Task: estimate the r2SCAN+rVV10 result for monolayer PbSnSeTe in the SnS structure (Sn, Se above, Pb, Te below) (second-lowest form kept from a search in a 2×2 cell, on the polar form's lattice, space group Cmm2) (remark: not checked against measurements; only roughly relaxed, and may have returned to the polar or another known form).
Answer: relative energy (polar phase set to zero) 1.00 meV per 4-atom cell, magnitude of the electrostatic potential drop across it 0.39 V and thickness d (outermost atomic plane to outermost atomic plane) 2.92 Å